According to r2SCAN+rVV10, the (0001) surface of CuTe2 [P-3m1] has a workfunction of 4.99 eV.

At the r2SCAN+rVV10 level, ZnAlAsSe [Pmm2] shows a formation enthalpy of -0.68 eV/atom.

According to GGA-PBEsol, V2Au3N [P-3m1] has an atomic volume of 13.7 Å3/atom.

At the strained cells' stresses (r2SCAN) level, Cu2HgSiTe2S2 [C2] shows a longitudinal elastic modulus (AMSET input) of 98 GPa.

According to r²SCAN, RbScF3 [R-3m] (remark: the magnetic order is undecided) has a maximum local moment m_max of 0.55 μB and a volume magnetization μ0M of 0.00 T.

According to r2SCAN+rVV10, ZnSiSe3 [Cm] has a signed distance to the hull of all other phases (positive above) of 75 meV per atom.

According to r2SCAN, under hydrostatic pressure, Cs8Ta6O19 [I4/m] has a hydrostatic bulk modulus of 25 GPa.

At the r2SCAN with independent particles and HSE06's gap level, lutetium borate [P-62c] (gap: HSE06, wavelength: 589, thickness: 500) shows a spread of the absorption onset energy E_onset between polarisations of 0.60 eV, an abs. coeff. (589 nm) of 0.00 per μm, a theoretical maximum solar cell efficiency for a film 500 nm thick of 0.0 %, an electronic contribution to the relative permittivity at the independent-particle level of 3.01 and an Abbe value of 60.9.